{"compound": "CuInP2S6-type CuInP2Se6 monolayer", "system": "at -4% biaxial strain, relaxed from a polar start, dipole pointing down", "method": "HSE06 on r2SCAN+rVV10 geometries", "remark": "not checked against measurements; it has no polar well", "theoretical band gap [eV]": 1.85}
{"compound": "rock-salt GaN co-doped with 2.08 at.% Li and 4.17 at.% Hf (cation basis)", "system": "fully relaxed, single Ga45Hf2LiN48 SQS", "method": "HSE06 on r2SCAN+rVV10 geometries", "remark": "this method missed its lab check", "theoretical band gap (counting any defect levels) [eV]": 1.86}
{"compound": "strontium and tin co-doped AlN, hexagonal BN-like polymorph with planarity enforced, 8.33% and 8.33% of cation sites respectively", "system": "fully relaxed, single Al40Sr4Sn4N48 SQS", "method": "HSE06 on r2SCAN+rVV10 geometries", "remark": "this method missed its lab check", "theoretical band gap (counting any defect levels) [eV]": 2.89}
{"compound": "antipolar orthorhombic (Pbca) Hf0.25Zr0.75O2 with La on 12.5% of the cation sites and compensating vacancies on 3.12% of the O sites", "system": "stress-free, one quasi-random Zr21Hf7La4O62 cell", "method": "DFT (r2SCAN)", "remark": "not checked against measurements", "theoretical band gap (counting any defect levels) [eV]": 4.22}
{"compound": "rock-salt GaN co-doped with 16.7 at.% Ca and 8.33 at.% Nb (cation basis)", "system": "fully relaxed, single Ga36Ca8Nb4N48 SQS", "method": "HSE06 on r2SCAN+rVV10 geometries", "remark": "this method missed its lab check", "theoretical band gap (counting any defect levels) [eV]": 2.73}
{"compound": "bilayer of GaSe-type GaInSe2 (Se-In-Ga-Se from the bottom) on SnSe2 in AbC BaaB stacking", "system": "site order bottom to top, uppercase = anion, coherently strained layers", "method": "HSE06 on r2SCAN+rVV10 geometries", "remark": "not checked against measurements", "theoretical band gap [eV]": 1.31}
{"compound": "a (001) superlattice of anatase TiO2 and SnO2", "system": "2 and 1 cation planes in turn, stress-free, space group I41/amd", "method": "DD-PBE0 on r2SCAN+rVV10 geometries", "remark": "not checked against measurements", "theoretical band gap [eV]": 3.79}
{"compound": "Ruddlesden-Popper Sr4Hf3O10", "system": "(001) film at +2% biaxial strain, space group P21/c", "method": "DD-PBE0 on r2SCAN+rVV10 geometries", "remark": "not checked against measurements; the Ruddlesden-Popper cell can't hold tilts that may lower it", "theoretical band gap [eV]": 6.15}
{"compound": "tetragonal P42/nmc Hf0.25Zr0.75O2 with Sc substituting 12.5% of the cation sites and charge-compensating vacancies on 3.12% of the O sites", "system": "fully relaxed, single Zr21Hf7Sc4O62 SQS", "method": "HSE06 on r2SCAN+rVV10 geometries", "remark": "not checked against measurements", "theoretical band gap (counting any defect levels) [eV]": 5.67}
{"compound": "perovskite-type SrHfO3 in which zinc replaces 1 of the strontium atoms in 8 formula units", "system": "zero-stress equilibrium, Pm structure", "method": "HSE06 on r2SCAN+rVV10 geometries", "remark": "not checked against measurements", "theoretical band gap [eV]": 5.80}
{"compound": "a bilayer of α-In2Se3-type In2Te3 (fourfold side down) in AbBcA CaAbC stacking", "system": "sites lettered from the bottom, anions in capitals", "method": "rev-vdW-DF2 with spin-orbit coupling", "remark": "not checked against measurements; rough, as the gap is nearly or fully closed; a layer's own planes slip at some shifts, so it may keep its form only by symmetry; a negative gap means that bands overlap", "theoretical band gap [eV]": -0.01}
{"compound": "polar Pca2₁ HfO2 containing Ho on 6.25% of cation sites together with compensating O-site vacancies on 1.56% of O sites", "system": "unstressed, a single quasi-random Hf30Ho2O63 supercell, uniform P reversal in which polar and spacer layers trade places", "method": "HSE06 on r2SCAN+rVV10 geometries", "remark": "another path to the same state is lower; 4f levels left out", "theoretical band gap (at the transition state) [eV]": 5.12}
{"compound": "tetragonal (P42/nmc) HfO2 with Lu on 6.25% of the cation sites and compensating vacancies on 1.56% of the O sites", "system": "clamped to the polar phase's (001) plane at +2% biaxial strain, in its own lowest orientation, one quasi-random Hf30Lu2O63 cell", "method": "HSE06 on r2SCAN+rVV10 geometries", "remark": "not checked against measurements; the tetragonal cell is distorted, and is tetragonal only on average", "theoretical band gap (counting any defect levels) [eV]": 5.97}
{"compound": "La:HfO2 in the antipolar Pbca phase with 12.5% cation-site substitution and compensating vacancies on 3.12% of the O sublattice, dopants filling adjacent polar-phase (001) cation planes in turn", "system": "Hf28La4O62 supercell, cell shape and volume relaxed to zero stress", "method": "HSE06 on r2SCAN+rVV10 geometries", "remark": "not checked against measurements", "theoretical band gap (counting any defect levels) [eV]": 5.56}
{"compound": "5-layer stack of H-MoTe2 in AbA BcB CaC BcB AbA stacking", "system": "stacking notation starts at the bottom, capitals mark anions", "method": "rev-vdW-DF2", "remark": "not checked against measurements", "theoretical band gap [eV]": 0.81}
{"compound": "bilayer of H-MoSTe (S-Mo-Te from the bottom) on H-MoSTe (Te-Mo-S from the bottom) in AbA CbC stacking", "system": "stacking notation starts at the bottom, capitals mark anions", "method": "DFT (LDA)", "remark": "not checked against measurements; rough, as the gap is nearly or fully closed; a negative gap means that bands overlap", "theoretical band gap [eV]": -0.10}